Computed values

compound; symmetry; system; theory; remark; result
tetragonal WSi2; I4/mmm; (101) facet; r2SCAN; on (101), C next to W, O to Si; "Ea(CO2* dissociation, r2SCAN) 0.74 eV; E_ads(dissociated CO2, adjacent fragments, r2SCAN) -0.22 eV"
cubic Fe3Sn7; Im-3m; (100) facet; r2SCAN; on (100), C next to Fe, O to Sn; "Ea(CO2* dissociation, r2SCAN) 0.69 eV; r2SCAN CO2(g) dissociative chemisorption barrier 0.594 eV; TS energy for CO2 bond scission calculated with the r2SCAN meta-GGA 0.59 eV"
monoclinic CeNiCu; C2/m; (20-1) facet; r2SCAN; on (20−1), C next to Ce, Cu and Ni, O to Ce; "Ea(CO2* dissociation, r2SCAN) 0.48 eV; TS energy for CO2 bond scission calculated with the r2SCAN meta-GGA -2.03 eV"
orthorhombic RbSn3As3; Pnma; (001) facet; r2SCAN; on (001), C next to Rb, O to Rb and Sn; "Ea(CO2* dissociation, r2SCAN) 1.24 eV; r2SCAN CO2(g) dissociative chemisorption barrier 1 eV; E_ads(dissociated CO2, adjacent fragments, r2SCAN) 0.69 eV; TS energy for CO2 bond scission calculated with the r2SCAN meta-GGA 1.00 eV"
orthorhombic BaCu2In5; Immm; (103) facet; r2SCAN; on (103), C next to Ba and Cu, O to Ba and In; "Ea(CO2* dissociation, r2SCAN) 0.90 eV; r2SCAN CO2(g) dissociative chemisorption barrier 0.619 eV; TS energy for CO2 bond scission calculated with the r2SCAN meta-GGA 0.62 eV"
tetragonal BaCu9Sn4; I4/mcm; (001) facet; r2SCAN; on (001), C next to Cu, O to Ba, Cu and Sn; "Ea(CO2* dissociation, r2SCAN) 0.87 eV; r2SCAN CO2(g) dissociative chemisorption barrier 0.57 eV; E_ads(dissociated CO2, adjacent fragments, r2SCAN) 0.05 eV; TS energy for CO2 bond scission calculated with the r2SCAN meta-GGA 0.57 eV"
orthorhombic ScWB3; Cmcm; (131) facet; r2SCAN; on (131), next to B and Sc; "Ea(CO2* dissociation, r2SCAN) 1.13 eV; E_ads(dissociated CO2, adjacent fragments, r2SCAN) -2.41 eV"
Zr2GaN; P63/mmc; (10-10) surface; r2SCAN; on (10−10), C next to Ga, O to Zr; Ea(CO2* dissociation, r2SCAN) 1.12 eV
MgPd2Sn2; Pmmn; (010) surface; r2SCAN; on (010), nearest to Mg and Pd; "Ea(CO2* dissociation, r2SCAN) 1.49 eV; r2SCAN CO2(g) dissociative chemisorption barrier 0.276 eV; E_ads(dissociated CO2, adjacent fragments, r2SCAN) -0.29 eV; TS energy for CO2 bond scission calculated with the r2SCAN meta-GGA 0.28 eV"
monoclinic Hf2Sb3Te; Cm; (20-1) facet; r2SCAN; on the Sb side of (20−1), next to Hf; "Ea(CO2* dissociation, r2SCAN) 1.14 eV; r2SCAN CO2(g) dissociative chemisorption barrier 0.521 eV; TS energy for CO2 bond scission calculated with the r2SCAN meta-GGA 0.52 eV"